crystal; space group; case; functional; remark; result
θ-Al2Cu; I4/mcm; -; WC; -; DOS within ~0.4 eV of E_F 0.340 states/eV per atom
Y6UO12; R-3, rhombohedral; sulfur substitutional on oxygen (4-fold site), on 1 of 24 sublattice sites; OFR2; doubtful: it includes the strain energy of another functional's geometry; ΔE_sub 4.03 eV
MgCdZnSeS2; C2, monoclinic; -; SOGGA11-X; doubtful: it includes the strain energy of another functional's geometry; energy relative to the composition-weighted average of MgCdZnS3 and MgCdZnSe3 in their Imm2 forms 1.822 meV/atom
ScAlN2; Pmc2_1, orthorhombic; germanium substitutional on aluminum, on 1 of 8 sublattice sites; PBEsol; doubtful: the moment doesn't fit the electron count, so bands are partly filled on this k-mesh; "M_tot per cell 0.625 μ_B; maximum local spin moment 0.034 μ_B"
Zn5SSe2Te2; Cm, monoclinic; -; PBEsol; -; "Voigt–Reuss–Hill shear modulus 27.53 GPa; Hill-averaged Young's modulus 71.67 GPa; Hill-averaged Poisson ratio 0.301; longitudinal wave speed c_L in a polycrystal 4.237 km s⁻¹; v_t (polycrystal) 2.259 km s⁻¹"
ZrAu3Al2; P6_3/mmc, hexagonal; platinum substitutional on gold (11-fold site), on 1 of 18 sublattice sites; MACE-MPA-0 (machine-learned potential); -; ΔE_sub -1.19 eV
MnO; P-62m, hexagonal; -; HSE03; -; magnetic moment 2.50 Bohr magnetons per atom
BiSF; Pnma, orthorhombic; neutral interstitial fluorine, periodic cell with 24 atoms; r²SCAN+D3(BJ); -; "M_tot per cell 1 μ_B; maximum local spin moment 0.446 μ_B"
V5Ga3; I-4m2; neutral V vacancy (next to 6 Ga and 6 V), 32-atom cell; r²SCAN; -; DOS within ~0.4 eV of E_F 0.701 states/eV per atom
W3MoN4; Pmn21; (010) surface, 11.4 Å film; r²SCAN; -; DOS within ~0.2 eV of E_F 0.423 states/eV per atom
Nb2Pd9Zn; P4/mmm, tetragonal; neutral oxygen interstitial defect, relative to the pure elements, supercell of 24 atoms; r²SCAN; -; E_form -0.63 eV
NbSn4S6Se4; P3m1, trigonal; -; HSE06+D3(BJ); -; DOS within ~0.4 eV of E_F 0.136 states/eV per atom